Calculated properties

When the (110) facet of CuSe2 (copper diselenide) (space group Pa-3) (4.4-Å-thick slab) is calculated with DFT (PBE), the mean distance to the nearest neighbour is 2.361 Å, the distance between the film's outermost nuclei is 4.066 Å and the shortest distance between two atoms is 2.340 Å.
We ran DFT (PBEsol) on a (100) film of W2MoSi6 (about 12 Å thick ({112} on the underlying tetragonal axes), with Ge for the outermost Si) and found that its mean distance to the nearest neighbour is 2.514 Å, its height between the outermost atoms is 11.56 Å and its distance from a replaced site to the nearest atom of the rest of the film is 2.433 Å.
We ran DFT (PBEsol) on the (11-20) facet of Be3HgS2Se2 (space group R3m) (3.6-Å-thick slab) and found that its mean distance to the nearest neighbour is 2.118 Å, its distance between the film's outermost nuclei is 2.981 Å and its shortest distance between two atoms is 1.996 Å.
We ran DFT (PBEsol) on the (11-20) surface of Ag2ClBr (space group R-3m) (3.9 Å film) and found that its mean distance to the nearest neighbour is 2.513 Å, its distance between the film's outermost nuclei is 3.263 Å and its shortest distance between two atoms is 2.471 Å.
We ran DFT (PBEsol) on the (010) surface of Si2CGe (space group Cm) (6.8 Å film) and found that its mean distance to the nearest neighbour is 1.978 Å, its distance between the film's outermost nuclei is 6.349 Å and its shortest distance between two atoms is 1.798 Å.
When the (001) facet of rock salt hafnium mononitride (6.7-Å-thick slab) is calculated with DFT (PBEsol), the mean distance to the nearest neighbour is 2.183 Å, the distance between the film's outermost nuclei is 4.674 Å and the shortest distance between two atoms is 2.112 Å.
When a 2D slab of manganese titanium selenide MnTiSe3 (space group R3m) (1L) is calculated with rev-vdW-DF2 (remark: not the ground state), the mean distance to the nearest neighbour is 2.535 Å, the height between the outermost atoms is 6.332 Å and the lattice constant a is 3.586 Å.
When the (110) facet of Ru-Rh-Ag-Al compound RuRhAgAl (space group F-43m) (8.7-Å-thick slab) is calculated with DFT (PBE), the mean distance to the nearest neighbour is 2.597 Å, the distance between the film's outermost nuclei is 8.111 Å and the shortest distance between two atoms is 2.520 Å.
When the (10-10) facet of SnO2 (stannic oxide) (space group P3_121) (10.6-Å-thick slab) is calculated with DFT (PBEsol), the mean distance to the nearest neighbour is 1.977 Å, the distance between the film's outermost nuclei is 8.581 Å and the shortest distance between two atoms is 1.927 Å.
We ran DFT (PBE) on the (110) surface of HfTaNbC3 (space group I4mm) (6.8 Å film) and found that its mean distance to the nearest neighbour is 2.187 Å, its distance between the film's outermost nuclei is 4.631 Å and its shortest distance between two atoms is 2.087 Å.
When the (010) facet of Nb2AsP (space group Imm2) (3.4-Å-thick slab) is calculated with DFT (PBE), the mean distance to the nearest neighbour is 2.452 Å, the distance between the film's outermost nuclei is 4.822 Å and the shortest distance between two atoms is 2.412 Å.
When the (100) facet of zirconium nitride Zr2N (space group P4_2/mnm) (8.1-Å-thick slab) is calculated with DFT (PBEsol), the mean distance to the nearest neighbour is 2.211 Å, the distance between the film's outermost nuclei is 6.922 Å and the shortest distance between two atoms is 2.124 Å.
We ran DFT (PBEsol) on the (11-20) surface of In2AlP3 (space group P3m1) (8.1 Å film) and found that its mean distance to the nearest neighbour is 2.430 Å, its distance between the film's outermost nuclei is 6.788 Å and its shortest distance between two atoms is 2.328 Å.
We ran DFT (PBEsol) on the (0001) surface of CaSnO3 (space group R-3) (5.1 Å film) and found that its mean distance to the nearest neighbour is 2.099 Å, its distance between the film's outermost nuclei is 3.656 Å and its shortest distance between two atoms is 2.085 Å.
We ran DFT (PBE) on the (010) facet of Sc-Nb-Au-Ag compound Sc2Nb2AuAg (space group Cm) (4.5-Å-thick slab) and found that its mean distance to the nearest neighbour is 2.801 Å, its distance between the film's outermost nuclei is 3.258 Å and its shortest distance between two atoms is 2.437 Å.
We ran DFT (PBEsol) on the (001) facet of K2PdF4 (potassium tetrafluoropalladate(II)) (space group I4/mmm) (6.4-Å-thick slab) and found that its mean distance to the nearest neighbour is 2.289 Å, its distance between the film's outermost nuclei is 4.108 Å and its shortest distance between two atoms is 2.054 Å.
When the (010) facet of hafnium zirconium silicide HfZrSi4 (space group Amm2) (7.4-Å-thick slab) is calculated with DFT (PBE), the mean distance to the nearest neighbour is 2.514 Å, the distance between the film's outermost nuclei is 6.147 Å and the shortest distance between two atoms is 2.334 Å.
We ran DFT (PBEsol) on the (110) facet of chalcopyrite silver aluminum disulfide (8.0-Å-thick slab) and found that its mean distance to the nearest neighbour is 2.278 Å, its distance between the film's outermost nuclei is 6.997 Å and its shortest distance between two atoms is 2.160 Å.
We ran DFT (PBEsol) on the (100) facet of lanthanum copper germanide LaCu2Ge2 (space group I4/mmm) (8.4-Å-thick slab) and found that its mean distance to the nearest neighbour is 2.546 Å, its distance between the film's outermost nuclei is 6.581 Å and its shortest distance between two atoms is 2.377 Å.
When the (001) facet of pyrite-type ruthenium ditelluride (9.6-Å-thick slab) is calculated with DFT (PBEsol), the mean distance to the nearest neighbour is 2.574 Å, the distance between the film's outermost nuclei is 7.968 Å and the shortest distance between two atoms is 2.525 Å.
We ran DFT (PBEsol) on the (110) facet of CsCl-type RuTi (8.6-Å-thick slab) and found that its mean distance to the nearest neighbour is 2.577 Å, its distance between the film's outermost nuclei is 6.474 Å and its shortest distance between two atoms is 2.513 Å.
When the (10-10) facet of wurtzite indium(III) antimonide (16.1-Å-thick slab) is calculated with DFT (PBE), the mean distance to the nearest neighbour is 2.850 Å, the distance between the film's outermost nuclei is 14.16 Å and the shortest distance between two atoms is 2.791 Å.
When the (11-20) surface of HfTaC2 (space group R-3m) (8.0 Å film) is calculated with DFT (PBE), the mean distance to the nearest neighbour is 2.176 Å, the distance between the film's outermost nuclei is 6.373 Å and the shortest distance between two atoms is 2.083 Å.
We ran DFT (PBEsol) on the (010) surface of RhCoPt2 (space group C2/m) (4.0 Å film) and found that its mean distance to the nearest neighbour is 2.517 Å, its distance between the film's outermost nuclei is 2.598 Å and its shortest distance between two atoms is 2.269 Å.